r2SCAN ΔSCF on r2SCAN+rVV10 geometries gives a surface Ru atom (bonded to 9 Ru, and to 2 C of the adsorbate; 0.1 Å above the adsorbate-free surface's top heavy atom) beside intact adsorbed CoCp2 on bare Ru(0001) surface (areal coverage of 0.99 per square nanometer) (remark: its lab check passed, but had no case like this; may be in another magnetic state) a BE(Ru 3d5/2) relative to the Fermi edge with single-line experimental calibration of 279.31 eV, a Ru 3d5/2 core-level shift with respect to the substrate line of -0.69 eV, a Ru 3d5/2 CLS in the initial-state approximation, relative to the substrate peak of -0.38 eV and a screening component of the substrate-referenced ruthenium 3d5/2 binding-energy shift of -0.31 eV.
RPBE predicts that diffusion of the interstitial N along the coincidence interface of tetragonal MoSi2(110) with Ta-terminated WC-type TaN(0001) (4:9 coincidence cell, rotation angle 0.1°, TaN strained by 2.8% and 2.5%) (remark: the same calculation in r2SCAN missed its lab check; an idealized interface) has a diffusion barrier along [-111] of 2.17 eV, an in-plane hopping barrier perpendicular to [-111] of 2.37 eV, a lowest-direction migration energy relative to bulk of 1.30 eV and a migration barrier in the easiest direction minus the bulk's, plus the segregation energy of -2.67 eV.
r²SCAN gives a beryllium–silicon defect pair (Be_In–Si_In) in ZB InP (charge 0, Cs symmetry, local vibrational mode: the 10th highest of 12 found about its light atoms, in a phonon gap) (remark: further local modes may be missing; the cell may be too small) a fraction of the mode's kinetic energy on a P atom 2.24 Å from the defect's Be atom of 0.29, a fraction of the mode's kinetic energy on a P atom 2.31 Å from the defect's Be atom of 0.24, a mode kinetic energy fraction on the defect Be of 0.11 and a fraction of the mode's kinetic energy on a P atom 2.33 Å from the defect's Si atom of 0.10.
r2SCAN on r2SCAN+rVV10 geometries gives 2H-MoS2 (P63/mmc) with a substitutional O_S density of 3.7×10²⁰ cm⁻³ (1% of the S sublattice) (neutral dopants periodically arranged in the layered bulk, cell fixed to the undoped r2SCAN+rVV10 one, spin-orbit interaction omitted) (remark: not checked against measurements) a host-band free-carrier density normalised to the dopant density of 0.00.